First-principles data

a 4-atom Bi cluster on θ-TaN(0001), with a full layer of NH in the places of the next N, lowest flat-lying form | GGA-PBEsol (remark: an idealized termination) | minimum Bi–Bi distance within the cluster 2.93 Å | shortest bond length to surface H 2.73 Å | Σq_Bader over the cluster atoms -0.23 e | cluster net spin magnetic moment from Hirshfeld analysis 0.0 μ_B | cluster adhesion energy referenced to the unrelaxed gas-phase cluster in its supported shape (positive means bound) 0.69 eV